[r²SCAN+SOC] RhAuIn4 in P4/mmm, (101) surface, 7.4 Å film: WF = 4.16 eV
[DFT (r2SCAN)] dicalcium aluminate (Ca2Al2O5) in Ima2, No. 46, Rh-on-Ca substitution (Rh_Ca), 1 in 8: total spin moment per cell = 1 Bohr magnetons, maximum spin magnetic moment on a single atom = 0.818 Bohr magnetons
[DFT (LDA)] Y2GaSnGe in P2_1/m, No. 11, Cd-on-Ga substitution (Cd_Ga), 1 in 6 (remark: doubtful: it includes the strain energy of another functional's geometry): substitution energy = 1.04 eV
[SCAN] Mg5Ni in P-62m, No. 189, neutral Mg vacancy (V_Mg) (next to 10 Mg and 2 Ni), 36-atom cell, Ni-rich (remark: doubtful: it includes the strain energy of another functional's geometry): formation energy E_f = 0.63 eV
[DFT (r2SCAN)] Ti3Mo5 (010) in C2/m, No. 12, 4.5 Å film: WF = 4.56 eV
[hybrid DFT (HSE06)] FeB-type zirconium monogermanide (001), 10.7 Å film: WF = 3.74 eV
[DFT (r2SCAN)] Ca5Mg4Y (101) in P4/mmm, No. 123, 7.6 Å film: theoretical electronic band gap = 0.00 eV
[DFT (r2SCAN)] PdAu2Cu2Zn2 (001) in C2/m, No. 12, 12.5 Å film: theoretical electronic band gap = 0.00 eV
[mBEEF] Mg2CuNiGe2, (010) film, about 12 Å thick ({001} on the underlying tetragonal axes), with In for the outermost Mg: WF = 4.48 eV
[mBJ] Ag3PSe4 in Pmn2_1, No. 31: theoretical largest gap near E_F = 1.311 eV, theoretical E_LUMO − E_HOMO = 1.311 eV
[DFT (PBEsol)] VMo in P4/nmm: lowest optical-branch frequency at the BZ center (negative for an imaginary mode) = 155.1 cm⁻¹
[DFT (PBEsol)] Mg3Sc3CuGe2 in P-62m: density of states within about 0.2 eV of the Fermi energy = 0.395 states/eV per atom
[DFT (r2SCAN)] ordered Zr0.5Ti0.5Se2 in P2/m, No. 10, Sb-on-Zr substitution (Sb_Zr), 1 in 4: density of states within about 0.4 eV of the Fermi energy = 0.244 states/eV per atom
[hybrid DFT (HSE06)] ordered InP0.2As0.8 (100) in Imm2, No. 44, 8.5 Å film: E_vac − E_CBM = 3.82 eV
[DD-PBE0] Zn4SiGeO8 in I-4, No. 82: optical absorption threshold at 10 per micron = 5.884 eV, optical reflectance for 589 nm light = 6.791 %, optical constant n at 589 nm = 1.705, extinction coefficient k at 589 nm = 0.000, optical constant n at 193 nm = 1.899, extinction coefficient k at 193 nm = 0.215
[DFT (PBEsol)] Ag2HgSnS3Se in Cm, No. 8, Cl-on-S substitution (Cl_S) (site 1 of 2), 1 in 12: substitution energy = 0.03 eV